Computed values

| formula | space group | system | method | isomeric shift of Sn referred to CaSnO3 or SnO2 [mm/s] | ΔE_Q(Sn) [mm/s] | electric field gradient V_zz at Sn [×10²¹ V/m²] | electric field gradient asymmetry η at the tin nucleus |
|---|---|---|---|---|---|---|---|
| Sn12Cu4Sr | Im-3, no. 204 | 119Sn Mössbauer spectrum | r²SCAN | 2.32 | -0.74 | 8.84 | 0.24 |
| SnScCuS3 | Pnma, no. 62 | 119Sn Mössbauer spectrum | r²SCAN | 4.00 | -0.08 | 0.90 | 0.82 |